First-principles data

At the DFT (PBE) level, GdCu3 (Cmcm, #63) shows a shear modulus of 30.5 GPa and a Young's modulus of 82 GPa.
At the r2SCAN+rVV10 level, AcOBr (P4/nmm) shows a shear modulus of 34 GPa and a Young's modulus of 88 GPa.